Computed values

Task: estimate the transition-state theory on r2SCAN+rVV10 result for the reaction F* + HfCl4 → Cl* + HfFCl3 at a full inhibitor layer of aniline (bound by aniline → aniline*; 3.3 per nm²), less one molecule per cell, on amorphous HfO2 with a surface F density of 6.7 nm⁻² (1.19 nm² cell, gas at 10 Pa) (remark: not checked against measurements; one patch of a glass that a learned potential made; the slab has a lower form; with estimated vibrations).
Answer: log10 of the net rate per site in s⁻¹, ignoring competing reactions (150 °C) 4.2, log10 of the net rate per site in s⁻¹, ignoring competing reactions (250 °C) 4.1 and log10 of the net rate per site in s⁻¹, ignoring competing reactions (350 °C) 4.1

Task: estimate the transition-state theory on optB88-vdW//r2SCAN+rVV10 result for HfCl4 adsorbed on a full inhibitor layer of p-toluidine (bound by toluidine → C7H8N* + ½ H2; 1.9 per nm²), less one molecule per cell, on clean (0001) facet of Ru (1.57 nm² cell, gas at 10 Pa) (remark: not checked against measurements; with estimated vibrations).
Answer: log10 of the equilibrium fractional coverage by the intact molecule, ignoring reactions (250 °C) 0.0

Task: estimate the transition-state theory on r2SCAN+rVV10 result for H2 adsorbed on amorphous Al2O3 with 7.2 OH per nm², carrying the product of O-H* + MoCp2H2 → O-MoH2(C5H5)* + CpH (1.11 nm² cell, gas at 10 Pa) (remark: not checked against measurements; one patch of a glass that a learned potential made; the slab has a lower form).
Answer: log10 of the equilibrium fractional coverage by the intact molecule, ignoring reactions (250 °C) -7.4

Q: What does rev-vdW-DF2//r2SCAN+rVV10 give for the reaction O-[C3H9Si]* + Al(iBu)3 → O-Al(iBu)2* + [C3H9Si]iBu (Al(iBu)3 = triisobutylaluminium) at a full inhibitor layer of (dimethylamino)trimethylsilane (bound by SiMe3(NMe2) + H* → SiC3H9* + C2H7N; 0.7 per nm²) on SiOCH model surface of methylated a-SiO2 (2.8 Si-CH3/nm², 1.4 OH/nm²) (1.45 nm² cell) (remark: not checked against measurements; one patch of a glass that a learned potential made; the slab may have a lower form)?
A: The transition-state energy (relative to the separated reactants) is 1.15 eV, the activation barrier (from the adsorbed state) is 1.94 eV, the reaction energy (from the separated reactants to the adsorbed products) is -1.19 eV and the reaction energy (from the separated reactants to the separated products) is -0.70 eV.

Q: What does optB88-vdW//r2SCAN+rVV10 give for tetrakis(ethylmethylamido)hafnium adsorbed on TiN(111) covered by a complete O layer continuing the N sublattice, with H on one third of the O atoms (1.62 nm² cell) (remark: not checked against measurements)?
A: The molecular adsorption energy (negative if bound) is -1.43 eV.

Q: What does transition-state theory on optB88-vdW//r2SCAN+rVV10 give for the reaction HfCl4 → HfCl3* + Cl* at a full inhibitor layer of FC6H4NH2 (bound by FC6H4NH2 → C6H5NF* + ½ H2; 2.7 per nm²), less one molecule per cell, on clean (110) facet of W (1.48 nm² cell, gas at 10 Pa) (remark: not checked against measurements; from a constrained structure, not a true saddle; with estimated vibrations)?
A: The log10 of the reverse rate constant in s⁻¹ (250 °C) is 12.6 and the log10 of the reaction probability per collision (250 °C) is 0.0.

Q: What does transition-state theory on optB88-vdW//r2SCAN+rVV10 give for triisobutylaluminium adsorbed on clean (111) facet of Cu (1.48 nm² cell) (remark: not checked against measurements)?
A: The Arrhenius activation energy of molecular desorption (250 °C) is 1.59 eV, the log10 of the rate constant of molecular desorption in s⁻¹ (150 °C) is -0.4, the log10 of the rate constant of molecular desorption in s⁻¹ (250 °C) is 3.2, the log10 of the rate constant of molecular desorption in s⁻¹ (350 °C) is 5.7 and the log10 of the rate constant of molecular desorption in s⁻¹ (450 °C) is 7.4.

Q: What does rev-vdW-DF2//r2SCAN+rVV10 give for the reaction Ru(EtCp)* + H2 → RuH* + EtCpH on Cu2O(100) with 5.6 bridging OH per nm² (a model of copper's native oxide), carrying the product of O-H* + Ru(EtCp)(dmpd) → O-Ru(EtCp)* + Hdmpd (1.43 nm² cell) (remark: not checked against measurements; a spin crossing wasn't calculated; the precursor's own reaction is doubtful)?
A: The activation barrier (from the adsorbed state) is 1.07 eV, the transition-state energy (relative to the separated reactants) is 0.98 eV and the largest barrier from a minimum on the path itself is 1.04 eV.

Q: What does rev-vdW-DF2//r2SCAN+rVV10 give for the reaction Ru(EtCp)(NC4H4) → Ru(EtCp)* + NC4H4* (Ru(EtCp)(NC4H4) = (ethylcyclopentadienyl)(pyrrolyl)ruthenium) on clean (111) facet of Pt (1.07 nm² cell) (remark: not checked against measurements; its electronic state is in doubt)?
A: The reaction energy (from the separated reactants to the adsorbed products, with the surface annealed) is -2.40 eV.

Task: estimate the optB88-vdW//r2SCAN+rVV10 result for the reaction RuH(PhEt)* + H2 → RuH(H2)* + PhEt on Si(100)-(2×1), with one H on each dimer atom, carrying the product of Ru(PhEt)(Et-chd) → Ru(PhEt)* + Et-chd (1.18 nm² cell) (remark: not checked against measurements; a lower path may exist; the precursor's own reaction is doubtful; the products lie above the transition state).
Answer: activation barrier (from the adsorbed state) 1.19 eV and transition-state energy (relative to the separated reactants) 1.08 eV

Task: estimate the r2SCAN+rVV10 result for the reaction Ru(cymene)(chd·H)* + H2 → RuH(cymene)* + chd·H2 on amorphous Si3N4 with 4.3 NH2 and 4.3 NH per nm², carrying the product of N-H* + Ru(cymene)(chd) → N-Ru(cymene)(chd·H)* (1.16 nm² cell) (remark: its edge-sharing tetrahedra may be unusually reactive; one patch of a glass that a learned potential made; the reference surface relaxed to a lower form; the slab has a lower form; the surface rearranged as it relaxed).
Answer: length of the new Ru-H bond in the product 1.54 Å

Q: What does transition-state theory on r2SCAN+rVV10 give for tricarbonyl(trimethylenemethane)ruthenium adsorbed on a full inhibitor layer of butylphosphonic acid (bound by BuPO3H2 → PC4H10O3* + H*; 2.8 per nm²), less one molecule per cell, on OH-covered wurtzite CoO(0001) (5.7 bridging OH/nm²) as a model for the native oxide on Co (1.40 nm² cell) (remark: not checked against measurements; with estimated vibrations)?
A: The Arrhenius activation energy of molecular desorption (250 °C) is 0.86 eV, the log10 of the prefactor of molecular desorption in s⁻¹ (250 °C) is 17.6, the log10 of the rate constant of molecular desorption in s⁻¹ (150 °C) is 7.3, the log10 of the rate constant of molecular desorption in s⁻¹ (250 °C) is 9.3 and the log10 of the rate constant of molecular desorption in s⁻¹ (350 °C) is 10.6.